Compound; Space group; Case; Method; Remark; Result
the gas-phase dissociative ionization e⁻ + In(dmp) → In⁺ + dmp + 2 e⁻; -; dmp: 3-dimethylaminopropyl; r²SCAN-D4//ωB97X-D3(BJ); not checked against measurements; thermochemical threshold energy at 0 K 8.22 eV
β-silicon nitride; -; defect pair of an interstitial H atom and a Ge dopant on a Si site, charge +1, C1 symmetry, local vibrational mode: the highest of 4, mainly a stretch of N-H; DFT-r2SCAN; rough, as the stretch pulls hard on its neighbours; "isotope shift of the harmonic wavenumber (D in place of the defect's H) -659.5 cm-1; harmonic H/D wavenumber ratio (D in place of the defect's H) 1.362; isotope shift of the harmonic wavenumber (¹⁵N in place of ¹⁴N at an N 1.07 Å from the defect's H) -5.6 cm-1"
4H-SiC; P63mc; As on Si's site next to O on C's site, 4H polytype, charge +1, on the C site with 4 Si at 1.88 to 1.90 Å and the Si site with 4 C at 1.88 to 1.89 Å, atom: O with 3 Si at 1.78 to 1.83 Å, part of the defect; HSE06 ΔSCF on r²SCAN geometries; such values missed their lab check; core-level O 1s binding-energy shift (relative to O on C's site at charge +2) -1.27 eV
rhombohedral ZnInGaO4 (indium gallium zinc oxide); R3m, No. 160; Na dopant on an In site, ordered host, 1×10²⁰ defects per cm³ in charge state -2, excluding free-carrier scattering; HSE06 (partly with r²SCAN force constants) + T-matrix and Boltzmann transport; "the same calculation in r2SCAN missed its lab check on dopants that give free carriers; the defect's scattering is probably a little low; the change in the bonds probably reaches beyond the atoms calculated; the real, disordered material conducts heat much less well"; "lattice thermal conductivity at 300 K (perpendicular to c) 23.5 W/(m K); lattice thermal conductivity at 300 K (along c) 17.6 W/(m K)"
α-gallium nitride; -; Pd dopant on a Ga site; DD-RSH-CAM; less sure for a partly filled d or f shell; "transition level above valence band (+1/0) 0.70 eV; transition level below conduction band (+1/0) 2.93 eV; transition level above valence band (0/-1) 2.39 eV; transition level below conduction band (0/-1) 1.24 eV"
gaseous IrMeF; -; name: fluoro(methyl)iridium; ωB97M-V//ωB97X-D3(BJ); a ground state's spin is unsure; electronic energy of the quartet relative to the doublet 0.10 eV
hydroxylated monoclinic HfO2(-111), with 2.3 terminal OH and 2.3 bridging OH per nm²; -; "surface O atom (bonded to 3 Hf, and to Si of the adsorbate; 0.9 Å below the adsorbate-free surface's top heavy atom) beside reacted Si2Cl6 (split into Cl5Si2 (on Hf and O) and Cl (on Hf)), coverage 0.76 per nm²"; r²SCAN+rVV10; other products may be lower; "shortest bond length O-Hf 2.21 Å; longest bond length O-Hf 2.51 Å; bond length O-Si (to the adsorbate) 1.79 Å"
isolated system of one neutral zirconium atom and one neutral palladium atom; -; lowest state found, E(AB) − E(A) − E(B); scalar-relativistic Hartree-Fock; not checked against measurements; "interaction energy (0.7 Å apart) 908.0 eV; interaction energy (0.8 Å apart) 539.2 eV; interaction energy (0.9 Å apart) 318.8 eV; interaction energy (1 Å apart) 192.0 eV; interaction energy (1.1 Å apart) 118.2 eV; interaction energy (1.2 Å apart) 73.55 eV"